{"compound": "Ga6As2SbP3", "space_group": "Cm", "method": "PBE+D3", "remark": "doubtful: it includes the strain energy of another functional's geometry", "mixing energy relative to Ga3AsSb2 and Ga3AsP2 in the Cmc21 structure [meV per atom]": 24.15}